First-principles data

A (010) slab of Ta2AsP (space group Imm2) (t_film = 3.4 Å) was studied in r2SCAN meta-GGA, where its ionization potential equals 4.95 eV.

Within optB86b-vdW, a two-dimensional structure of SnSSe (space group P63mc) (4 layers thick) (remark: doubtful) is found to have an ionization potential of 6.49 eV.

Within HSE06@PBE, the (11-20) surface of InAlN2 (space group P3m1) (5.0 Å film) is found to have an ionization potential of 5.93 eV.

A (11-20) slab of CdHgS2 (space group P3m1) (t_film = 8.4 Å) was studied in DFT (PBE), where its ionization potential equals 5.95 eV.

A (010) slab of ZrO2 (space group Pca21) (t_film = 15.3 Å) was studied in r2SCAN meta-GGA, where its ionization potential equals 7.32 eV.

The (010) surface of Pb3Sn2Se2Te3 (space group Imm2) (6.3 Å film) was studied in DFT-LDA, where its ionization potential equals 4.20 eV.

Within LAK, a two-dimensional structure of BiSb3Se2Te4 is found to have an ionization potential of 5.09 eV.

Within DFT (PBEsol), a (110) slab of K4PtNiH4 (space group P4/mmm) (t_film = 5.7 Å) is found to have an ionization potential of 2.23 eV.

Within r2SCAN+D4, a (111) slab of CaF2 (space group Fm-3m) (t_film = 18.8 Å) is found to have an ionization potential of 8.52 eV. As measured, CaF2 (Fm-3m) has an ionisation energy of 11.96 eV (printed as work function, Fermi energy plus half the gap).

Within rev-vdW-DF2, a sheet of SnPtS4 (space group P2/m) (2 layers) is found to have an ionization potential of 6.36 eV.

A (11-20) slab of wurtzite BN (t_film = 7.7 Å) was studied in HSE06@PBE, where its ionization potential equals 7.54 eV.

Within DFT (PBE), a (11-20) slab of GaAl3O6 (space group R-3) (t_film = 4.8 Å) is found to have an ionization potential of 6.85 eV.

Within DFT (PBE), the (010) surface of monoclinic HfO2 (space group P21/c) (10.3 Å film) is found to have an ionization potential of 3.60 eV.

A (11-20) slab of Si-XII (d_slab = 16.4 Å, hydrogen termination) was studied in DFT (PBEsol), where its ionization potential equals 4.26 eV.

Within DFT (PBEsol), a two-dimensional structure of BiSbO2Br2 is found to have an ionization potential of 6.67 eV.

A (110) slab of CuAlTe2 (space group I-42d) (t_film = 4.2 Å) was studied in DFT (PBE), where its ionization potential equals 5.25 eV.

Within DFT (PBE), the (010) surface of Ge2Sb2Se5 (space group Cm) (8.4 Å film) is found to have an ionization potential of 4.38 eV.

A sheet of Hf2S3Se (space group Cm) (1 layer) was studied in r2SCAN+D3(BJ), where its ionization potential equals 6.36 eV.

Within DFT (PBE), a (11-20) slab of Cd2SSe (space group R-3m) (t_film = 8.0 Å) is found to have an ionization potential of 5.18 eV.

A (110) slab of ZnCdTe2 (space group I-42d) (t_film = 4.5 Å) was studied in PBE0@PBE, where its ionization potential equals 6.24 eV.

A (100) slab of SnSi (space group Pmma) (d_slab = 10.5 Å, hydrogen termination) was studied in HSE06 hybrid DFT, where its ionization potential equals 4.84 eV.

The (11-20) surface of K2Be2AsP (space group P-6m2) (5.7 Å film) was studied in DFT (PBEsol), where its ionization potential equals 3.97 eV.

Within DFT (PBEsol), the O(C) defect in a sheet of C (site fraction 1/32) is found to have an ionization potential of 4.05 eV.

Within HSE06 hybrid DFT, a two-dimensional structure of HfSnPt2S8 is found to have an ionization potential of 6.93 eV.